First-principles data

r²SCAN predicts that CuAu-I ordered InGaAs2 in No. 115 ([110] axis strained uniaxially by +1.5%) has a theoretical band gap of 0.0 eV. As measured, Ga0.5In0.5As (alloy) has a band gap of 0.8 eV (polycrystal, 100 K, direct, n = 5e16 to 2.5e18 cm-3, photoconductivity).
GGA-PBE gives a sheet of GeSe2 an E_vac − E_CBM of 4.4 eV.
AM05 predicts that Mg3Cd3S4Se2 in Cm (remark: doubtful: it includes the strain energy of another functional's geometry) has a heat of formation of -0.9 eV atom⁻¹.
GGA-PBEsol predicts that ZnCNi3 in Pm-3m (on the lattice of MgCNi3) (remark: without LO-TO splitting) has a highest Γ-point phonon frequency of 590 cm⁻¹.
revPBE predicts that a sheet of HgZnCl4 (uniaxially strained in-plane by +0.75%, normal to a shortest lattice vector) has an ionisation energy of 7.5 eV.
MACE-MPA-0 (machine-learned potential) gives HgSiSb2 in No. 160 (pressure: 1.5 GPa) an atomic volume of 31 Å3/atom.
LDA gives ZrReS4 in No. 187 a net magnetic moment μ of 0.0 μ_B/atom.
r2SCAN+rVV10 predicts that MgO has a theoretical band gap of 5.8 eV. In the lab, MgO (Fm-3m) shows a band gap of 7.8 eV (magnesia).